DFT results

crystal  case  theory  remark  result
gaseous MoF2  name: molybdenum difluoride  ωB97M-V//ωB97X-D3(BJ)  not checked against measurements; a ground state's spin is unsure  EA (adiabatic) 1.29 eV; vertical detachment energy of the anion 1.89 eV
gaseous Se(SiMe3)2  name: bis(trimethylsilyl)selenium  B2GP-PLYP-D3(BJ)//ωB97X-D3(BJ)  not checked against measurements; the ion is at best metastable  EA (adiabatic) -0.72 eV; vertical detachment energy of the anion 1.50 eV
gaseous GaMe2(tBu)  name: (tert-butyl)dimethylgallium  ωB97M-V//ωB97X-D3(BJ)  not checked against measurements; the ion is at best metastable  EA (adiabatic) 0.00 eV; vertical detachment energy of the anion 0.75 eV
gaseous SbH2(SiMe3)  name: dihydrido(trimethylsilyl)antimony  ωB97M-V//ωB97X-D3(BJ)  not checked against measurements; the ion is at best metastable  EA (adiabatic) -0.51 eV; vertical detachment energy of the anion 0.89 eV
gaseous Mg(NEt2)  name: (diethylamido)magnesium  ωB97M-V//ωB97X-D3(BJ)  not checked against measurements  EA (adiabatic) 1.12 eV
gaseous AlMe2(OH)  name: hydroxodimethylaluminium  r²SCAN-D4//ωB97X-D3(BJ)  not checked against measurements; the ion is at best metastable  EA (adiabatic) 0.01 eV; vertical detachment energy of the anion 0.70 eV
gaseous ZnEt(OEt)  name: ethoxo(ethyl)zinc  B2GP-PLYP-D3(BJ)//ωB97X-D3(BJ)  not checked against measurements; the ion is at best metastable  EA (adiabatic) -0.14 eV; vertical detachment energy of the anion 0.73 eV
gaseous BH  name: boron monohydride  B2GP-PLYP-D3(BJ)//ωB97X-D3(BJ)  not checked against measurements; more diffuse functions might bind the anion more  EA (adiabatic) 0.15 eV; vertical detachment energy of the anion 0.14 eV
gaseous SiEtCl3  name: trichloro(ethyl)silane  PBE0-D3(BJ)//ωB97X-D3(BJ)  this method's mean absolute error is over its lab check's limit  EA (adiabatic) 0.37 eV
gaseous SiI(OMe)3  name: iodotrimethoxysilane  ωB97M-V//ωB97X-D3(BJ)  not checked against measurements; the ion is at best metastable  EA (adiabatic) -0.10 eV; vertical detachment energy of the anion 2.05 eV
gaseous SiMe(tBu)  name: (tert-butyl)(methyl)silicon  ωB97M-V//ωB97X-D3(BJ)  not checked against measurements  EA (adiabatic) 0.52 eV
gaseous Zr(OMe)4  name: tetramethoxozirconium  ωB97M-V//ωB97X-D3(BJ)  not checked against measurements; the ion is at best metastable  EA (adiabatic) -0.54 eV; vertical detachment energy of the anion 1.00 eV